First-principles data

Within DFT-PBE, ScGaO₃ in R-3, rhombohedral (remark: doubtful: it includes the strain energy of another functional's geometry) is found to have an energy of mixing from Ga2O3 and Sc2O3 in the R-3 structure of -4.643 meV/atom.